Within r²SCAN+rVV10, the (001) surface of LaSbTe in P4/nmm (ending in Te over La) is found to have an outward relaxation of surface Te atoms relative to the slab center of 0.11 Å. D022 NbPd$_{3}$(001) in No. 139 (a half-occupied layer of Pd termination above NbPd) was studied in r²SCAN, where its outward relaxation of surface Pd atoms relative to the slab center equals -0.23 Å. The (101) surface of SrPt2Al2 in I4/mmm (ending in half a plane of Sr over Al) was studied in r²SCAN, where its outward relaxation of surface Sr atoms relative to the slab center equals -0.14 Å. The (001) surface of Sr3BiP in Pnma (ending in 2 Sr over Sr) was studied in r²SCAN+rVV10, where its outward relaxation of surface Sr atoms relative to the slab center equals -0.34 Å. Within r²SCAN, the (10$\bar{1}$0) facet of painite (CaAl$_{9}$ZrO$_{15}$(BO$_{3}$)) (2 O termination above O and 3 O) is found to have an outward relaxation of surface O atoms relative to the slab center of -0.15 Å. Within r²SCAN, Rb$_{2}$In$_{3}$(101) in No. 139 (Rb termination above In) is found to have an outward relaxation of surface Rb atoms relative to the slab center of 0.51 Å. Sr$_{2}$Ti$_{6}$O$_{13}$(20$\bar{1}$) in No. 12 (O termination above O and Sr) was studied in r²SCAN+U, where its outward relaxation of surface O atoms relative to the slab center equals -0.02 Å. Within r²SCAN+rVV10, In$_{4}$Se$_{5}$S(100) in No. 12 (InSe termination above Se) is found to have an outward relaxation of surface Se atoms relative to the slab center of 0.06 Å and an outward relaxation of surface In atoms relative to the slab center of -0.25 Å.